compound; symmetry; functional; cell volume per atom [Å³ per atom]
monoclinic CsNaLaF₅; C2/c; r²SCAN; 23